{"formula": "rock-salt LuBi", "sg": "Fm-3m", "case": "(001) surface, 15.3 Å film", "xc": "PBEsol", "surface energy [J/m²]": 0.59}
{"formula": "Cd₃Se₂S (1 0 0)", "sg": "Imm2", "case": "4.3 Å thick film", "xc": "PBE", "surface energy [J/m²]": 0.23}
{"formula": "BaNi₂As₂ (0 0 1)", "sg": "C2/m", "case": "7.9 Å thick film", "xc": "SevenNet-l3i5 (machine-learned potential)", "surface energy [J/m²]": 0.65}
{"formula": "Mg₂ZnO₃ (0 1 0)", "sg": "C2/m", "case": "4.5 Å thick film", "xc": "PBE+D3(BJ)", "remark": "doubtful: it includes the strain energy of another functional's geometry", "surface energy [J/m²]": 2.35}
{"formula": "Al₅P₂As₂Sb (0 1 0)", "sg": "Imm2", "case": "8.1 Å thick film", "xc": "PET-OMat-S (machine-learned potential)", "surface energy [J/m²]": 0.68}
{"formula": "MgCuAl2", "sg": "Cmcm", "case": "(001) surface, 7.0 Å film", "xc": "PET-OMat-S (machine-learned potential)", "surface energy [J/m²]": 1.36}
{"formula": "MnFe₂Ni₃ (0 0 1)", "sg": "P2/m", "case": "18.2 Å thick film", "xc": "PBEsol", "surface energy [J/m²]": 2.53}
{"formula": "FeCo₃B₂ (1 1 0)", "sg": "Fmm2", "case": "7.3 Å thick film", "xc": "PET-OMat-S (machine-learned potential)", "surface energy [J/m²]": 2.62}
{"formula": "ordered Hf₀.₅Zr₀.₅C (0 1 0)", "sg": "Pmmn", "case": "4.6 Å thick film", "xc": "PBEsol", "surface energy [J/m²]": 1.99}
{"formula": "PbPd₂As₂ (1 0 0)", "sg": "P4/nmm", "case": "8.8 Å thick film", "xc": "PBEsol", "remark": "doubtful: it includes the strain energy of another functional's geometry", "surface energy [J/m²]": 0.69}
{"formula": "tantalum pentoxide (0 1 0)", "sg": "Cmmm", "case": "19.5 Å thick film", "xc": "PBEsol", "surface energy [J/m²]": 0.74}
{"formula": "Al₃Ni (1 1 1)", "sg": "Pm-3m", "case": "6.7 Å thick film", "xc": "r²SCAN+rVV10", "remark": "doubtful: it includes the strain energy of another functional's geometry", "surface energy [J/m²]": 0.97}
{"formula": "rhombohedral germanium telluride (11-20)", "case": "4.2 Å thick film", "xc": "PBEsol", "surface energy [J/m²]": 0.28}
{"formula": "CrTaO4", "sg": "I41md", "case": "(110) surface, 4.7 Å film", "xc": "PBEsol", "surface energy [J/m²]": 1.28}
{"formula": "HfWN₂ (11-20)", "sg": "P-6m2", "case": "4.4 Å thick film", "xc": "PBE", "surface energy [J/m²]": 2.47}
{"formula": "CoAg (11-20)", "sg": "R-3m", "case": "9.5 Å thick film", "xc": "WC", "remark": "doubtful: it includes the strain energy of another functional's geometry", "surface energy [J/m²]": 1.53}
{"formula": "chalcopyrite silver gallium sulfide (1 1 0)", "sg": "I-42d", "case": "8.0 Å thick film", "xc": "PBE", "remark": "doubtful: it includes the strain energy of another functional's geometry", "surface energy [J/m²]": 0.32}
{"formula": "Au3In", "sg": "Pmmn", "case": "(100) surface, 9.4 Å film", "xc": "PET-OMat-S (machine-learned potential)", "surface energy [J/m²]": 0.56}
{"formula": "MnPtSb", "sg": "F-43m", "case": "(110) surface, 10.9 Å film", "xc": "PBE", "remark": "doubtful: it includes the strain energy of another functional's geometry", "surface energy [J/m²]": 0.99}
{"formula": "ordered Mg₀.₅Zn₀.₅Se (11-20)", "sg": "R3m", "case": "16.6 Å thick film", "xc": "PET-OMAD-S+D3(BJ) (machine-learned potential)", "surface energy [J/m²]": 0.65}
{"formula": "PbSnSeTe (11-20)", "sg": "R3m", "case": "8.7 Å thick film", "xc": "PET-OMAD-S (machine-learned potential)", "surface energy [J/m²]": 0.30}
{"formula": "TaNiAl₂ (1 0 0)", "sg": "I-4m2", "case": "3.8 Å thick film", "xc": "EAM (force field)", "surface energy [J/m²]": 1.28}
{"formula": "Al2AsN", "sg": "Cm", "case": "(010) surface, 3.6 Å film", "xc": "r²SCAN", "surface energy [J/m²]": 0.37}
{"formula": "cadmium antimonide (0 0 1)", "sg": "Pbca", "case": "8.7 Å thick film", "xc": "LDA", "remark": "doubtful: it includes the strain energy of another functional's geometry", "surface energy [J/m²]": 0.40}
{"formula": "Ce₂BiO₂ (1 0 1)", "sg": "I4/mmm", "case": "3.8 Å thick film", "xc": "MACE-MPA-0 (machine-learned potential)", "surface energy [J/m²]": 0.63}
{"formula": "CoCu", "sg": "P-6m2", "case": "(11-20) surface, 6.1 Å film", "xc": "MACE-MPA-0 (machine-learned potential)", "surface energy [J/m²]": 1.82}
{"formula": "ordered Ga₀.₅Al₀.₅N (11-20)", "sg": "R3m", "case": "9.5 Å thick film", "xc": "PET-OMat-S (machine-learned potential)", "surface energy [J/m²]": 1.99}
{"formula": "ordered Mg₀.₅Zn₀.₅Te (11-20)", "sg": "P3m1", "case": "8.9 Å thick film", "xc": "PET-OMAD-S+D3(BJ) (machine-learned potential)", "surface energy [J/m²]": 0.50}
{"formula": "LiRh₂As (1 1 0)", "sg": "Fm-3m", "case": "6.2 Å thick film", "xc": "BLYP", "surface energy [J/m²]": 0.67}
{"formula": "Bi2O2Se", "sg": "I4/mmm", "case": "(101) surface, 3.7 Å film", "xc": "PBE", "surface energy [J/m²]": 0.29}
{"formula": "KYS₂ (11-20)", "sg": "R-3m", "case": "10.1 Å thick film", "xc": "PBE", "surface energy [J/m²]": 0.68}
{"formula": "CuAu-type MgIn (1 1 0)", "case": "6.9 Å thick film", "xc": "PBE", "surface energy [J/m²]": 0.57}